DFT results

| Crystal | Symmetry | Case | Method | Result | measured |
|---|---|---|---|---|---|
| tetragonal In₂AlAs₃ | I4/mmm, tetragonal | - | DFT-r2SCAN | mass density 6.201 g/cm³; mean nearest-neighbor separation 2.709 Å; length of lattice vector a 3.927 Å; unit-cell parameter c 16.72 Å; ⟨d⟩ from the Al site to its 6 NNs 2.730 Å | - |
| monoclinic Rb₂SrSn₂Se₄ | C2/m, monoclinic | - | DFT-HSE06 | mass density 4.428 g/cm³; mean nearest-neighbor separation 2.891 Å; length of lattice vector a 18.19 Å; b lattice parameter 4.262 Å; unit-cell parameter c 8.855 Å; angle β between the conventional lattice vectors a and c 117.5 deg | - |
| trigonal NbVS₂Se₂ | P3̄m1, trigonal | - | rVV10 | mass density 4.981 g/cm³; mean nearest-neighbor separation 2.513 Å; length of lattice vector a 3.410 Å; unit-cell parameter c 12.11 Å; ⟨d⟩ from the Nb site to its 6 NNs 2.506 Å | - |
| CrF6 | R-3 | +0.75% biaxial strain in the (11-20) plane | r²SCAN+rVV10 | mass density 3.331 g/cm³; mean nearest-neighbor separation 1.739 Å; minimum first-shell distance around Cr 1.739 Å; first-shell Cr bond distance (max.) 1.739 Å; strain perpendicular to the (112̄0) plane -0.362 % | - |
| monoclinic MgCd₂Zn₂O₅ | C2, monoclinic | - | DFT-r2SCAN | mass density 5.644 g/cm³; mean nearest-neighbor separation 2.045 Å | - |
| cubic Ti₆Al₂C | Fm3̄m, cubic | - | DFT-PBEsol | mass density 4.312 g/cm³; mean nearest-neighbor separation 2.264 Å; length of lattice vector a 8.163 Å; mean first-shell distance at the Ti site 2.086 Å | - |
| Cr2N | I41/amd | - | DFT-r2SCAN | mass density 7.006 g/cm³; mean nearest-neighbor separation 1.924 Å; length of lattice vector a 3.903 Å; unit-cell parameter c 7.344 Å; minimum Cr–neighbor distance d_min 1.924 Å | Cr2N (P-31m): density = 6.51 g/cm³ (X-ray density) |
| tetragonal K₂TlNbO₄ | I4̄2m, tetragonal | - | DFT-HSE06 | mass density 4.423 g/cm³; mean nearest-neighbor separation 2.187 Å; length of lattice vector a 6.723 Å; unit-cell parameter c 7.300 Å; ⟨d⟩ from the K site to its 4 NNs 2.642 Å | - |